Calculated properties

Task: estimate the PBEsol result for Ca4Sr3 (I4/mmm).
Answer: density of states within about 0.2 eV of the Fermi energy 1.331 states/eV per atom, C11 15.36 GPa, C12 15.37 GPa, C13 13.12 GPa, C33 18.54 GPa and C44 16.16 GPa

Task: estimate the r²SCAN-L result for Sc(Nb) in Mo3Nb2Hf (P4/mmm) (on 1 of 8 sublattice sites).
Answer: density of states within about 0.4 eV of the Fermi energy 1.172 states/eV per atom

Q: What does HSE12s give for F substituting for O (site 3 of 8) in NbTi3O8 (Cm) (1 in 24)?
A: The density of states within about 0.4 eV of the Fermi energy is 0.297 states/eV per atom.

Q: What does HSE06+D3(BJ) give for neutral W(Ta) (site 1 of 2) in ordered TaW0.5Mo0.5S4 (P3m1) (48 atoms per supercell, pure elements as reference) (remark: doubtful: it includes the strain energy of another functional's geometry)?
A: The E_form is 0.8 eV.